| Compound | Case | Method | Remark | Result |
|---|---|---|---|---|
| rupture of the Si–N linkage of Si(OH)3–NHSi(NH2)3 (a molecular model of silicon nitride) on reaction with the F⁻ ion in water | 1 M etchant, 3 more waters treated explicitly, associative channel | PBE0-D3(BJ)/SMD//B3LYP-D4 | this method missed its lab check | reactant-complex free energy at 25 °C, referenced to the free reactants 11.4 kJ/mol; activation free energy from the separated reactants to the first transition state (Si–F bond formation) at 25 °C 49.7 kJ/mol; ΔG of the first intermediate (adduct) vs. separated reactants at 25 °C 41.3 kJ/mol; Gibbs energy ΔG at 25 °C of transition state 2 (2 hydrogen transfers) referenced to infinitely separated reactants 70.6 kJ/mol; Gibbs free energy of the second intermediate (adduct) relative to the separated reactants at 25 °C 50.9 kJ/mol; TS3 free energy vs. free reactants (Si-N bond rupture, 25 °C) 58.7 kJ/mol |
| cleavage of the Sn–O bond by HCl in water for the Sn(OH)2F-OSn(OH)3 cluster model of SnO2 | via initial addition of the incoming ligand to the metal, 1 M etchant as a preformed complex, 3 added explicit waters | r²SCAN-D4/SMD//B3LYP-D4 | this method missed its lab check; includes the metal's uptake of water; the metal may hold too few waters; forms with a further bridge, which can be much lower, were left out | reactant-complex free energy at 25 °C, referenced to the free reactants -104.1 kJ/mol; activation free energy from the separated reactants to the first transition state (Sn–Cl bond formation) at 25 °C -88.3 kJ/mol; G_rel of the intermediate after coordination of a new non-water ligand to the metal and before bond cleavage (25 °C, reference: separated reactants) -152.3 kJ/mol; relative free energy of TS2 at 25 °C (Sn-O cleavage, separated reactants taken as zero) -103.9 kJ/mol; relative free energy of the product complex (PC) at 25 °C, with the sum of the isolated reactants set to zero -122.7 kJ/mol |
| reaction Si(OH)3-OHf(OH)3 + HF2⁻ (aqueous Si–O cleavage, Hf silicate cluster model) | 1 M etchant, 3 more waters treated explicitly, associative channel | ωB97M-V/C-PCM//B3LYP-D4 | this method missed its lab check; includes the metal's uptake of water; the metal may hold too few waters; forms with a further bridge, which can be much lower, were left out | reactant-complex free energy at 25 °C, referenced to the free reactants -83.9 kJ/mol |
| breaking of the Si-O bond in a cluster model of SiGe, SiH(GeH3)2-OH, by HF with H3O⁺ participation in the aqueous phase | explicit solvation by 3 extra waters, 1 molar etchant in preassociated form, associative channel | ωB97M-V/C-PCM//B3LYP-D4 | this method missed its lab check | reactant-complex free energy at 25 °C, referenced to the free reactants 27.5 kJ/mol; Gibbs energy change at 25 °C on going from the separated reactants to transition state 1 (Si-F formation accompanied by 3 H transfers) 47.5 kJ/mol; relative Gibbs energy of the intermediate adduct (25 °C, separated reactants taken as zero) 21.4 kJ/mol; relative free energy of the product complex (PC) at 25 °C, with the sum of the isolated reactants set to zero 6.8 kJ/mol |
| Si-Si oxidation in Si(SiH3)2F-SiH3 (Si cluster model) by aqueous H2O2 + NH3 | +3 explicit H2O, [preassociated etchant] = 1 M, stepwise oxidation | r²SCAN-D4/SMD//B3LYP-D4 | this method missed its lab check | reactant-complex free energy at 25 °C, referenced to the free reactants 24.5 kJ/mol; relative Gibbs energy of the intermediate adduct (25 °C, separated reactants taken as zero) 2.2 kJ/mol; Gibbs free energy of TS2 (Si–O formation, Si–Si and O–O cleavage, H transfer) relative to the separated reactants at 25 °C -2.0 kJ/mol; relative free energy of the product complex (PC) at 25 °C, with the sum of the isolated reactants set to zero -486.6 kJ/mol |
| aqueous cleavage of the Si-H bond of Si-H on the dimer of a nine-atom cage cut from Si(100) and capped with H (a cluster model of silicon) by NH2O⁻ | 1 M etchant, 3 more waters treated explicitly, associative channel | PBE0-D3(BJ)/SMD//B3LYP-D4 | this method missed its lab check | reactant-complex free energy at 25 °C, referenced to the free reactants 24.5 kJ/mol; activation free energy from the separated reactants to the first transition state (Si–O bond formation) at 25 °C 31.1 kJ/mol; relative Gibbs energy of the intermediate adduct (25 °C, separated reactants taken as zero) 12.8 kJ/mol; ΔG(TS2, Si–H cleavage + H transfer) vs. separated reactants at 25 °C 78.4 kJ/mol; relative free energy of the product complex (PC) at 25 °C, with the sum of the isolated reactants set to zero -29.9 kJ/mol |
| aqueous cleavage of the Ge-Ge bond of GeH3-GeH3 (a cluster model of germanium) by F⁻ with NH4⁺ | 3 additional explicit water molecules, 1 M preassociated etchant, direct pathway without adduct formation | ωB97M-V/SMD//B3LYP-D4 | this method missed its lab check | reactant-complex free energy at 25 °C, referenced to the free reactants 29.7 kJ/mol; ΔG_rel of the first intermediate vs. separated reactants, bond broken and new group bonded to the center, 25 °C 132.7 kJ/mol; Gibbs free energy of the second intermediate (bond cleaved, new group on the central atom) relative to the separated reactants at 25 °C 133.0 kJ/mol; Gibbs free energy change at 25 °C from the isolated reactants to the third transition state (transfer of hydrogen) 150.1 kJ/mol; relative free energy of the product complex (PC) at 25 °C, with the sum of the isolated reactants set to zero 59.8 kJ/mol |
| the aqueous cleavage of the Si-H bond of SiH2(GeH3)-H (a cluster model of SiGe) by water (helped by NH3) | 3 further explicit waters, etchant at 1 mol/L, associative path | r²SCAN-D4/SMD//B3LYP-D4 | this method missed its lab check | reactant-complex free energy at 25 °C, referenced to the free reactants 30.4 kJ/mol; first transition-state free energy with respect to infinitely separated reactants (silicon–oxygen bond formation and hydrogen transfer, 25 °C) 68.5 kJ/mol; relative Gibbs energy of the intermediate adduct (25 °C, separated reactants taken as zero) 53.8 kJ/mol; ΔG(TS2, Si–H cleavage + H transfer) vs. separated reactants at 25 °C 78.2 kJ/mol; relative free energy of the product complex (PC) at 25 °C, with the sum of the isolated reactants set to zero -42.2 kJ/mol |
| H2PO4⁻-induced Si–N scission of Si(OSiH3)(NH2)2-NHSiH3 (SiON cluster model) in water | 1 M etchant, 3 more waters treated explicitly, associative channel | ωB97M-V/SMD//B3LYP-D4 | this method missed its lab check | reactant-complex free energy at 25 °C, referenced to the free reactants 16.2 kJ/mol; activation free energy from the separated reactants to the first transition state (Si–O bond formation) at 25 °C 33.0 kJ/mol; ΔG of the first intermediate (adduct) vs. separated reactants at 25 °C -21.7 kJ/mol; ΔG(separated reactants → TS2) at 25 °C (H transfer) 5.0 kJ/mol; Gibbs free energy of the second intermediate (adduct) relative to the separated reactants at 25 °C -7.2 kJ/mol; TS3 free energy vs. free reactants (Si-N bond rupture, 25 °C) 9.1 kJ/mol |
| the aqueous cleavage of the Hf-O bond of HfF3-OSi(OH)3 (a cluster model of a silicate of Hf) by HCl | 3 further explicit waters, etchant at 1 mol/L, its parts already together, a path on which the metal first binds the new group | LC-ωPBE-D3(BJ)/SMD//B3LYP-D4 | this method missed its lab check; includes the metal's uptake of water; the metal may hold too few waters; forms with a further bridge, which can be much lower, were left out | reactant-complex free energy at 25 °C, referenced to the free reactants -75.1 kJ/mol; activation free energy from the separated reactants to the first transition state (Hf–Cl bond formation) at 25 °C -33.2 kJ/mol; relative Gibbs energy of intermediate 1 (bond intact, new group other than H2O on the metal center, 25 °C, separated reactants = 0) -63.3 kJ/mol; ΔG(separated reactants → Int2) at 25 °C, with the bond still intact and a new ligand other than water on the metal -68.9 kJ/mol; TS3 free energy vs. free reactants (Hf-O bond rupture, 25 °C) -48.0 kJ/mol |
| the aqueous oxidation of the Zn-Se bond of Zn(OH)(H2O)2-SeH (a cluster model of ZnSe) by Br2 | 3 further explicit waters, etchant at 1 mol/L, multistep oxidation | PBE0-D3(BJ)/SMD//B3LYP-D4 | this method missed its lab check; includes the metal's uptake of water; the metal may hold too few waters | reactant-complex free energy at 25 °C, referenced to the free reactants -5.5 kJ/mol; activation free energy from the separated reactants to the first transition state (Se–Br bond formation) at 25 °C 1.2 kJ/mol; ΔG(separated reactants → intermediate) at 25 °C (bond intact, no new groups on the metal other than aqua ligands) -76.4 kJ/mol; relative free energy of the product complex (PC) at 25 °C, with the sum of the isolated reactants set to zero -133.1 kJ/mol |
| Si–N bond cleavage by aqueous H2PO4⁻ in the silicon nitride cluster model Si(OH)2F-NHSiH3 | 1 M etchant, 3 more waters treated explicitly, associative channel | ωB97M-V/SMD//B3LYP-D4 | this method missed its lab check | reactant-complex free energy at 25 °C, referenced to the free reactants 1.1 kJ/mol; activation free energy from the separated reactants to the first transition state (Si–O bond formation) at 25 °C 15.2 kJ/mol; ΔG of the first intermediate (adduct) vs. separated reactants at 25 °C 6.3 kJ/mol; ΔG(separated reactants → TS2) at 25 °C (H transfer) 39.0 kJ/mol; Gibbs free energy of the second intermediate (adduct) relative to the separated reactants at 25 °C 0.4 kJ/mol; TS3 free energy vs. free reactants (Si-N bond rupture, 25 °C) 6.7 kJ/mol |
| hydrolytic cleavage of the molybdenum–oxygen bond of the MoO3 model compound MoO2(OH)-OMoO2OH by H2O in an aqueous medium | 6 extra explicit H2O, pure water, hydrolysis reaction | PBE0-D3(BJ)/SMD//B3LYP-D4 | this method missed its lab check; includes the metal's uptake of water; the metal may hold too few waters; forms with a further bridge, which can be much lower, were left out | reactant-complex free energy at 25 °C, referenced to the free reactants -21.5 kJ/mol; free energy barrier to Mo–O bond breaking measured from the isolated reactants at 25 °C 37.3 kJ/mol; relative free energy of the product complex (PC) at 25 °C, with the sum of the isolated reactants set to zero -5.3 kJ/mol |
| reaction in which Br2 oxidises the Ge–Ge bond of the germanium model fragment GeH2(GeH3)-GeH3 in an aqueous medium | oxidation by a one-step mechanism, 1 mol dm⁻³ etchant, 3 explicit water molecules added | ωB97M-V/C-PCM//B3LYP-D4 | this method missed its lab check | reactant-complex free energy at 25 °C, referenced to the free reactants 78.3 kJ/mol; Gibbs energy of the transition state relative to the separated reactants (2 Ge-Br bonds form, Ge-Ge breaks and Br-Br breaks, 25 °C) 130.5 kJ/mol; relative free energy of the product complex (PC) at 25 °C, with the sum of the isolated reactants set to zero -183.3 kJ/mol |
| Mo–N bond scission in MoO2(OH)-NHMoO2OH (oxidized Mo nitride surface cluster) by aqueous H2O2 with retention of the O–O bond | 3 additional explicit H₂O, etchant at 1 mol L⁻¹, path starting with binding of the new group at the metal center | PBE0-D3(BJ)/SMD//B3LYP-D4 | this method missed its lab check; includes the metal's uptake of water; the metal may hold too few waters; forms with a further bridge, which can be much lower, were left out | reactant-complex free energy at 25 °C, referenced to the free reactants 6.0 kJ/mol; activation free energy from the separated reactants to the first transition state (Mo–O bond formation) at 25 °C 7.6 kJ/mol; relative Gibbs energy of intermediate 1 (bond intact, new group other than H2O on the metal center, 25 °C, separated reactants = 0) -3.5 kJ/mol; ΔG(separated reactants → TS2) at 25 °C (H transfer) 5.0 kJ/mol; ΔG(separated reactants → Int2) at 25 °C, with the bond still intact and a new ligand other than water on the metal -6.2 kJ/mol; TS3 free energy vs. free reactants (Mo-N bond rupture, 25 °C) -5.2 kJ/mol |
| oxidation by HO2⁻(aq) of the Si-C bond of the Si(OSiH3)(OH)2-CH3 cluster, a model of low-k organosilicate | 1 M etchant, +3 explicit H2O, multi-step oxidation | r²SCAN-D4/SMD//B3LYP-D4 | this method missed its lab check | reactant-complex free energy at 25 °C, referenced to the free reactants -17.6 kJ/mol; activation free energy from the separated reactants to the first transition state (Si–O bond formation) at 25 °C 32.4 kJ/mol; relative Gibbs energy of the intermediate adduct (25 °C, separated reactants taken as zero) 10.8 kJ/mol; Gibbs energy of the second transition state relative to the separated reactants, C–O forms, Si–C breaks, O–O breaks and H transfer, 25 °C 59.9 kJ/mol; relative free energy of the product complex (PC) at 25 °C, with the sum of the isolated reactants set to zero -335.9 kJ/mol |
| aqueous oxidation of the Si-H bond of SiH2(CH3)-H (a cluster model of hydrogen-rich SiC or SiCO) by HO2⁻ | 1 M etchant, +3 explicit H2O, multi-step oxidation | ωB97M-V/C-PCM//B3LYP-D4 | this method missed its lab check | reactant-complex free energy at 25 °C, referenced to the free reactants 27.4 kJ/mol; activation free energy from the separated reactants to the first transition state (Si–O bond formation) at 25 °C 35.2 kJ/mol; relative Gibbs energy of the intermediate adduct (25 °C, separated reactants taken as zero) 25.4 kJ/mol; G_rel of TS2 (H–O formation + Si–H scission + O–O scission + H transfer, 25 °C, zero at isolated reactants) 81.1 kJ/mol; relative free energy of the product complex (PC) at 25 °C, with the sum of the isolated reactants set to zero -427.1 kJ/mol |
| Ge-N cleavage by aqueous OH⁻ etchant on surface-oxidized Ge nitride (surface cluster model GeF3-NH2) | 1 M etchant, 3 more waters treated explicitly, associative channel | r²SCAN-D4/SMD//B3LYP-D4 | this method missed its lab check | reactant-complex free energy at 25 °C, referenced to the free reactants 28.4 kJ/mol; first transition-state free energy with respect to infinitely separated reactants (germanium–oxygen bond formation and hydrogen transfer, 25 °C) 32.4 kJ/mol; ΔG of the first intermediate (adduct) vs. separated reactants at 25 °C -96.6 kJ/mol; Gibbs free energy of the second intermediate (adduct) relative to the separated reactants at 25 °C -74.2 kJ/mol; Gibbs free energy of TS3 (2 H transfers) relative to the separated reactants at 25 °C -79.8 kJ/mol; Int3 adduct free energy vs. free reactants (25 °C) -141.0 kJ/mol |
| the aqueous oxidation of the Si-C bond of Si(OH)2F-CH2SiH3 (a cluster model of SiC or SiCO) by H2SO5 | 3 further explicit waters, etchant at 1 mol/L, its parts already together, multistep oxidation | PBE0-D3(BJ)/SMD//B3LYP-D4 | this method missed its lab check | reactant-complex free energy at 25 °C, referenced to the free reactants 16.2 kJ/mol; first transition-state free energy with respect to infinitely separated reactants (silicon–oxygen bond formation and hydrogen transfer, 25 °C) 66.2 kJ/mol; relative Gibbs energy of the intermediate adduct (25 °C, separated reactants taken as zero) 62.4 kJ/mol; Gibbs energy of the second transition state relative to the separated reactants (C-O forms, Si-C breaks, O-O breaks and 2 H transfers, 25 °C) 117.5 kJ/mol; relative free energy of the product complex (PC) at 25 °C, with the sum of the isolated reactants set to zero -296.3 kJ/mol |
| the aqueous cleavage of the Si-H bond of Si(SiH3)2F-H (a cluster model of silicon) by NH2O⁻ | 3 further explicit waters, etchant at 1 mol/L, associative path | ωB97M-V/C-PCM//B3LYP-D4 | this method missed its lab check | reactant-complex free energy at 25 °C, referenced to the free reactants 27.1 kJ/mol; ΔG of the first intermediate (adduct) vs. separated reactants at 25 °C -39.7 kJ/mol; Gibbs free energy change ΔG on going from the separated reactants to the second TS (Si–O bond formation) at 25 °C 13.1 kJ/mol; Gibbs free energy of the second intermediate (adduct) relative to the separated reactants at 25 °C -13.6 kJ/mol; Gibbs free energy of TS3 relative to separated reactants (Si–H cleavage and H transfer, 25 °C) 24.5 kJ/mol; relative free energy of the product complex (PC) at 25 °C, with the sum of the isolated reactants set to zero -127.1 kJ/mol |
| aqueous HF + HCl etch step that breaks the Si-N bond of the SiCN model cluster Si(CH3)2(NH2)-NHSiH3 | explicit solvation by 3 extra waters, 1 molar etchant in preassociated form, associative channel | PBE0-D3(BJ)/SMD//B3LYP-D4 | this method missed its lab check | reactant-complex free energy at 25 °C, referenced to the free reactants -46.4 kJ/mol; Gibbs energy change at 25 °C on going from the separated reactants to transition state 1 (Si-F formation accompanied by 3 H transfers) -6.0 kJ/mol; ΔG of the first intermediate (adduct) vs. separated reactants at 25 °C -34.3 kJ/mol; Gibbs free energy of the second intermediate (adduct) relative to the separated reactants at 25 °C -66.9 kJ/mol; relative free energy of the product complex (PC) at 25 °C, with the sum of the isolated reactants set to zero -90.9 kJ/mol |
| aqueous F⁻ attack on cluster-modeled low-k organosilicate (Si(CH3)F2-OSiH3) with Si-O bond rupture | 1 M etchant, 3 more waters treated explicitly, associative channel | ωB97M-V/SMD//B3LYP-D4 | this method missed its lab check | reactant-complex free energy at 25 °C, referenced to the free reactants 26.6 kJ/mol; activation free energy from the separated reactants to the first transition state (Si–F bond formation) at 25 °C 28.2 kJ/mol; relative Gibbs energy of the intermediate adduct (25 °C, separated reactants taken as zero) 11.7 kJ/mol; relative free energy of the product complex (PC) at 25 °C, with the sum of the isolated reactants set to zero 25.0 kJ/mol |
| aqueous cleavage of the Si-O bond of Si(CH3)3-OSi(OH)3 (a cluster model of a silylated oxide or low-k film) by two HF | 3 additional explicit water molecules, 1 M preassociated etchant, direct pathway without adduct formation | ωB97M-V/SMD//B3LYP-D4 | this method missed its lab check | reactant-complex free energy at 25 °C, referenced to the free reactants 20.6 kJ/mol |
| rupture of the Si–N linkage of Si(NH2)3–NH2 (a molecular model of silicon nitride) on reaction with the F⁻ ion in water | +1 explicit H2O, [etchant] = 1 M, associative route | LC-ωPBE-D3(BJ)/SMD//B3LYP-D4 | this method missed its lab check; with so few waters the separated reactants lie too high, so the etchant seems too reactive | reactant-complex free energy at 25 °C, referenced to the free reactants 22.2 kJ/mol; activation free energy from the separated reactants to the first transition state (Si–F bond formation) at 25 °C 57.5 kJ/mol; ΔG of the first intermediate (adduct) vs. separated reactants at 25 °C 36.3 kJ/mol; ΔG(separated reactants → TS2) at 25 °C (H transfer) 35.4 kJ/mol; Gibbs free energy of the second intermediate (adduct) relative to the separated reactants at 25 °C 33.9 kJ/mol; TS3 free energy vs. free reactants (Si-N bond rupture, 25 °C) 69.7 kJ/mol |